First-principles data

bare Cu(111), reaction RuO4 → RuO3* + O* at a full inhibitor layer of 1-hexyne (bound by BuCCH → C6H9* + ½ H2; 6.1 per nm²), less one molecule per cell,, 1.48 nm² cell, gas at 10 Pa by transition-state theory on optB88-vdW//r²SCAN+rVV10 (remark: not checked against measurements; from a constrained structure, not a true saddle; the product can fall back, so it assumes a further step that takes 1 s; with estimated vibrations) → log10(net TOF / s⁻¹) at 150 °C, without competing reactions -5.2, log10(net TOF / s⁻¹) at 250 °C, without competing reactions -4.1, log10(net TOF / s⁻¹) at 350 °C, without competing reactions -3.3
O-site N in amorphous In-Ga mixed oxide ([In]:[Ga] = 1:1), O site, first coordination shell in the undefected structure: 2 Ga (1.84, 1.85 Å) + 1 In (2.18 Å) by HSE06 (relaxed in HSE06) (remark: a learned potential made the glass; not checked against measurements, and a related check on crystals missed; one site in one model) → reaction energy for filling the oxygen vacancy with ½N$_{2}$ (charge state 0 → -1, Fermi level at the CBM, negative if favorable) -0.17 eV, reaction energy for filling the oxygen vacancy with ½N$_{2}$ (charge state +2 → -1, Fermi level at the CBM, negative if favorable) -0.97 eV
Si(100)-(2×1), with one F on each dimer atom, etch step (*Si)2SiF2 + HCl(g) → (*Si)SiClF2 + *SiH (HCl breaking the Si-Si back bond; once the site has reacted with 1 F2), 1.18 nm² cell by transition-state theory on HSE06-D3(BJ)//r²SCAN+rVV10 with a CCSD(T) cluster correction (remark: r2SCAN+rVV10 missed its lab check on barriers) → log10 of the rate of passage through the TS in s⁻¹ per free site from the gas-phase reactant at 1 Torr and 25 °C -29.7, log10 of the rate of passage through the TS in s⁻¹ per free site from the gas-phase reactant at 1 Torr and 250 °C -15.7, log10 of the rate of passage through the TS in s⁻¹ per free site from the gas-phase reactant at 1 Torr and 600 °C -8.0, common logarithm of the rate coefficient in s⁻¹ for crossing the barrier from the adsorbed state at 25 °C -23.0, common logarithm of the rate coefficient in s⁻¹ for crossing the barrier from the adsorbed state at 250 °C -8.1
tetragonal (P42/nmc) Hf0.5Zr0.5O2 with Ga on 6.25% of the cation sites and compensating vacancies on 1.56% of the O sites, clamped to the polar phase's (001) plane at -2% biaxial strain, in its own lowest orientation, one quasi-random Hf15Zr15Ga2O63 cell by r²SCAN+rVV10 (remark: the tetragonal cell is distorted, and is tetragonal only on average) → average dynamical charge of Ga, Born (transverse) 3.29 e, average dynamical charge of Hf, Born (transverse) 5.20 e, average dynamical charge of Zr, Born (transverse) 5.34 e, average dynamical charge of O, Born (transverse) -2.61 e
reaction Ni(dmap)* → Ni(CH3N(CH2)CH2CH(CH3)O)* + H* on Ni(111), dmap: 1-dimethylamino-2-propoxide by RPBE//rev-vdW-DF2 → activation energy (E$_{a}$) relative to the adsorbed reactant state 1.58 eV
cluster of 4 W atoms on α-cristobalite SiO$_{2}$(101) with 4.9 surface Cl per nm², most stable cluster geometry obtained, surface reaction not included by PBEsol (remark: the same calculation in r2SCAN+rVV10 missed its lab check; may include a change of the surface itself; rests on an intact structure that is metastable against reacting with the surface) → E$_{b}$ = [n E$_{adatom}$/slab − E$_{cluster}$/slab − (n − 1) E$_{slab}$]/n 4.61 eV, detachment energy of one atom to an isolated adatom 7.05 eV, formation energy per atom with respect to bulk metal 4.34 eV, average energy per atom needed to remove all atoms of the cluster from the surface to vacuum as free atoms 4.80 eV
ZrNiH3 in Cmcm, r2SCAN structure, axes a < c < b by r²SCAN + Boltzmann transport with a constant relaxation time (remark: this method missed its lab check on Hall coefficients for a constant mean free path; a component's sign depends on the scattering that is assumed) → low-field ordinary Hall constant at 295 K for a field applied along the a direction (positive if hole-like) 0.062 ×10⁻¹⁰ m³/C, ordinary low-field Hall coefficient R$_{H}$ for B ∥ b at 295 K (negative for electrons) -0.184 ×10⁻¹⁰ m³/C, low-field ordinary R$_{H}$ (295 K, H ∥ c) 1.80 ×10⁻¹⁰ m³/C, low-field ordinary Hall constant at 295 K, averaged over field directions (positive if hole-like) 0.559 ×10⁻¹⁰ m³/C
amorphous TiO2 with 4.1 OH per nm², reaction [C4H9O3P]H* + Ru(EtCp)2 → [C4H9O3P]Ru(EtCp)* + EtCpH (Ru(EtCp)2 = bis(ethylcyclopentadienyl)ruthenium) at a full inhibitor layer of butylphosphonic acid (bound by BuPO3H2 + OH* → PC4H10O3* + H2O; 3.4 per nm²), 1.46 nm² cell by rev-vdW-DF2//r²SCAN+rVV10 (remark: not checked against measurements; one patch of a glass that a learned potential made) → TS energy relative to separated reactants 1.91 eV, activation barrier relative to the adsorbed state 2.72 eV, ΔE$_{rxn}$ (separated reactants → adsorbed products) 0.45 eV, net reaction energy with reactants and products at infinite separation 1.78 eV
monoclinic HfO$_{2}$, Mo$_{Hf}$, charge +1, spin 1/2, about C1 symmetry, nucleus: O with 1 Mo at 1.93 Å and 2 Hf at 2.13 to 2.21 Å, 1.93 Å from the atom with the most spin by HSE06 → ¹⁷O A-tensor eigenvalue of smallest magnitude 6.01 MHz, intermediate-magnitude principal value of the ¹⁷O hyperfine tensor 8.39 MHz, ¹⁷O principal hyperfine coupling constant (largest in magnitude) -13.6 MHz, core contribution to the ¹⁷O Fermi contact term 2.63 MHz
aqueous [Ti(H3SiO4)2(H2O)4]²⁺, octahedral, singlet, ligand bound by 2 O, protonated at O ×6; ligand, in any protonation state: silicate by ωB97M-V/SMD//B3LYP-D4 with no outer waters → HOMO energy -11.810 eV, LUMO energy (may be a diffuse state) -0.909 eV, Gibbs energy of solvation in a continuum solvent -930.1 kJ/mol, μ about the COM 20.85 D
Cu atom dissolved interstitially in amorphous GeSe, ensemble mean over amorphous models, lowest-energy site in each by HSE06 on r²SCAN geometries (remark: not checked against measurements; a learned potential made the glass) → E(+/−) - E$_{VBM}$ 0.67 eV
PH$_{2}$ adsorbed on the Si-terminated (10$\bar{1}$1) surface of hexagonal MoSi$_{2}$ by rev-vdW-DF2 (remark: this method missed its lab check; the surface itself rearranges) → reaction energy of formation from gaseous PH$_{3}$ and gaseous H$_{2}$ -1.48 eV
one Ne atom on free-standing monolayer 1H-MoS2 with O in place of one S of the upper face by rev-vdW-DF2 on r²SCAN+rVV10 geometries (remark: r2SCAN+rVV10 missed its lab check on the few such cases measured; bonds of the sheet break open; new bonds form within the sheet; assumes that the spin changes freely; partly strain, at r2SCAN+rVV10's lattice constant) → barrier to pass through the sheet from its physisorption well on the upper side 8.48 eV
gas-phase reaction AsCl3 + HF → AsFCl2 + HCl by transition-state theory on r²SCAN-D4//PBE0-D3(BJ) (remark: not checked against measurements; the barrier from the reactants' complex may be much higher) → log10(k′/s⁻¹), with k′ the pseudo-first-order rate constant at 100 Pa co-reactant and 200 °C -6.1, log10(k′/s⁻¹), with k′ the pseudo-first-order rate constant at 100 Pa co-reactant and 300 °C -4.5, log10(k′/s⁻¹), with k′ the pseudo-first-order rate constant at 100 Pa co-reactant and 400 °C -3.3
beta-Si$_{3}$N$_{4}$ (0001) surface, 6.0 NH$_{2}$/nm² + 6.0 NH/nm², reaction N-GaMe2* + NH3 → N-GaMe(NH2)* + CH4 (co-reactant's ligand exchange; following N-H* + GaMe3 → N-GaMe2* + CH4; the grafted Ga is bonded to one N and one NH2 of the surface), surface cell area 1.50 nm² by transition-state theory on rev-vdW-DF2//r²SCAN+rVV10 (remark: r2SCAN+rVV10 missed its lab check on barriers) → log10 of the rate coefficient in s⁻¹ for crossing the barrier out of the adsorbed state at 300 °C 1.5, log10 of the rate coefficient in s⁻¹ for crossing the barrier out of the adsorbed state at 400 °C 3.4
gas-phase reaction Fe(CO)4(py) → Fe(CO)3(py) + CO, py: pyridine by a collision-limit estimate on ωB97M-V//PBE0-D3(BJ) (remark: not checked against measurements; unsure, as CCSD(T) disagrees; a ground state's spin is unsure) → maximum possible log10 k∞ at 200 °C, k∞ in s⁻¹ 9.2, maximum possible log10 k∞ at 300 °C, k∞ in s⁻¹ 11.1, maximum possible log10 k∞ at 400 °C, k∞ in s⁻¹ 12.4